DFT results

Within r2SCAN+rVV10, HCl adsorbed on Ge(100)-(2×1), with one Cl on each dimer atom (coverage 0.78 per nm², intact) (remark: not checked against measurements) is found to have an Ead (negative values indicate attraction to the surface) of -0.16 eV.